First-principles data

Ti4Cu5Ag (Cmmm, #65); HSE (remark: doubtful: the cell and its end members may not have kept one structure); alloy formation enthalpy from the I4/mmm parent compounds Ti2Cu3 and Ti2Ag3: 35.16 meV atom⁻¹